Computed values

CaY₂Pd₃ in P4/mmm was studied in DFT-r2SCAN, where its real part of the relative permittivity at 633 nm equals -8.3 and its optical dielectric constant (imaginary part, 633 nm) equals 8.6.

Pt3Si2 in Cmcm was studied in DFT-r2SCAN, where its real part of the relative permittivity at 633 nm equals -1.6 and its optical dielectric constant (imaginary part, 633 nm) equals 17.

Within DFT-r2SCAN, Sr₃Pt₄Ga₂ in C2/m is found to have a real part of the relative permittivity at 633 nm of -0.28 and an optical dielectric constant (imaginary part, 633 nm) of 15.

Y₈SiTe₄S₃ in R-3m was studied in r2SCAN+rVV10, where its real part of the relative permittivity at 633 nm equals 0.19 and its optical dielectric constant (imaginary part, 633 nm) equals 11.

Within r2SCAN+rVV10, CoTeSe in P3m1 is found to have a real part of the relative permittivity at 633 nm of 3.8 and an optical dielectric constant (imaginary part, 633 nm) of 20.

ZrCu₂Zn₃ in P6/mmm was studied in DFT-r2SCAN, where its real part of the relative permittivity at 633 nm equals -6.8 and its optical dielectric constant (imaginary part, 633 nm) equals 14.

Y₂Au₂Sn in P4₂/mnm was studied in DFT-r2SCAN, where its real part of the relative permittivity at 633 nm equals -0.74 and its optical dielectric constant (imaginary part, 633 nm) equals 24.

Y₃As₂Te in P-3m1 was studied in r2SCAN+rVV10, where its real part of the relative permittivity at 633 nm equals 7.4 and its optical dielectric constant (imaginary part, 633 nm) equals 4.4.